First-principles data

We ran DFT (PBEsol) on Mg4IrNiIn2 in P-6m2 and found that its bulk modulus B is 83 GPa.
When Co4Hf2Si3Ge in Amm2 is calculated with SevenNet-l3i5 (machine-learned potential), the bulk modulus B is 183 GPa.
We ran MACE-MPA-0 (machine-learned potential) on K2InTiCl6 in R-3 and found that its bulk modulus B is 18 GPa.
We ran r2SCAN meta-GGA on CaSiO3 in Cmcm and found that its bulk modulus B is 212 GPa. In experiments on CaSiO3 (perovskite, Pm-3m), the bulk modulus is 246 GPa (third-order Birch-Murnaghan fit, X-ray diffraction compression).
We ran DFT (PBEsol) on Fe2NiAs in I-4 and found that its bulk modulus B is 180 GPa.
When Mn3Fe4 in I4mm is calculated with MEAM (force field), the bulk modulus B is 156 GPa.
We ran HSE06 hybrid DFT on MgZn7SeTe7 in Pmm2 and found that its bulk modulus B is 48 GPa.
We ran DFT (PBEsol) on RuNi2Cu in P-6m2 and found that its bulk modulus B is 232 GPa.
When Cd2GeSiP4 in I-4 is calculated with HSE06 hybrid DFT, the bulk modulus B is 79 GPa.
We ran DFT (PBEsol) on Pt3S4Te2 in C2/m and found that its bulk modulus B is 51 GPa.
When Sc3NO3 in P21/m is calculated with DFT (PBEsol), the bulk modulus B is 186 GPa.
When Sr3Zn3SiGe2 in R32 is calculated with r2SCAN meta-GGA, the bulk modulus B is 53 GPa.